Calculated properties

[r2SCAN+rVV10] Ti₂Pt₂PbSn (P4̄m2), (102)-oriented surface (remark: may be polar): surface energy σ = 1.96 J m-2